Ta$_2$NbPd (P4/mmm) / PET-OMat-S (machine-learned potential) / modulus of rigidity (Hill average) 60.12 GPa / VRH Young's modulus 163.2 GPa / elastic stiffness constant C$_{11}$ 281.7 GPa / elastic stiffness constant C$_{12}$ 139.3 GPa / elastic stiffness constant C$_{13}$ 155.2 GPa / elastic stiffness constant C$_{33}$ 249.5 GPa
MgLu$_2$HfO$_6$ (R-3) / DFT (LDA) / modulus of rigidity (Hill average) 74.62 GPa / VRH Young's modulus 187.0 GPa / elastic stiffness constant C$_{11}$ 351.0 GPa / elastic stiffness constant C$_{12}$ 133.7 GPa / elastic stiffness constant C$_{13}$ 47.92 GPa
FeRu$_2$Co$_3$Ga$_6$ (C2/m) / DFT-PBEsol / modulus of rigidity (Hill average) 102.1 GPa / VRH Young's modulus 263.7 GPa / Γ-point frequency of the computational cell's topmost phonon branch 299.1 cm⁻¹ / mixing energy relative to FeCoGa$_2$ and RuCoGa$_2$ in the P4/mmm structure 6.808 meV atom⁻¹ / Poisson's ratio (Voigt–Reuss–Hill average) 0.291 / isotropic aggregate V$_P$ 5.977 km/s
Zr$_2$LiAu (P4/mmm) / PET-MAD-S 1.6 (machine-learned potential) (remark: doubtful: it relaxed to a cell whose proportions differ from the given one's by over 8%) / modulus of rigidity (Hill average) 29.21 GPa / VRH Young's modulus 80.46 GPa / elastic stiffness constant C$_{11}$ 133.8 GPa / elastic stiffness constant C$_{12}$ 74.81 GPa / elastic stiffness constant C$_{13}$ 108.1 GPa / elastic stiffness constant C$_{33}$ 181.5 GPa
ScAuS2 (R3m) / MACE-MPA-0 (machine-learned potential) / modulus of rigidity (Hill average) 19.91 GPa / VRH Young's modulus 55.43 GPa / elastic stiffness constant C$_{11}$ 104.7 GPa / elastic stiffness constant C$_{12}$ 65.50 GPa / elastic stiffness constant C$_{13}$ 69.98 GPa / elastic stiffness constant C$_{33}$ 169.1 GPa
K$_3$Nb$_2$BiO$_9$ (P-3m1) / DFT-PBEsol / modulus of rigidity (Hill average) 104.8 GPa / VRH Young's modulus 258.5 GPa / elastic stiffness constant C$_{11}$ 294.4 GPa / elastic stiffness constant C$_{12}$ 84.80 GPa / elastic stiffness constant C$_{13}$ 106.9 GPa
HgZn3STe3 (R3m) / DFT-PBEsol / modulus of rigidity (Hill average) 20.06 GPa / VRH Young's modulus 53.16 GPa / elastic stiffness constant C$_{11}$ 77.69 GPa / elastic stiffness constant C$_{12}$ 35.39 GPa / elastic stiffness constant C$_{13}$ 33.30 GPa / elastic stiffness constant C$_{33}$ 97.55 GPa
ordered Cd$_{0.25}$Zn$_{0.75}$O (Amm2) / DFT-PBEsol / modulus of rigidity (Hill average) 27.02 GPa / VRH Young's modulus 75.38 GPa / Poisson's ratio (Voigt–Reuss–Hill average) 0.395 / isotropic aggregate V$_P$ 5.183 km/s / shear sound speed (polycrystalline) 2.159 km/s